{"formula": "Au6ZnBi", "sg": "P4/mmm", "xc": "DFT (r2SCAN)", "magnitude of C_Q(Bi) [MHz]": 231, "highest zero-field quadrupole resonance frequency of the Bi nuclei [MHz]": 38.5}
{"formula": "Al6Ga12V", "sg": "R-3", "xc": "DFT (r2SCAN)", "magnitude of C_Q(Al) [MHz]": 6.28, "highest zero-field quadrupole resonance frequency of the Al nuclei [MHz]": 1.88}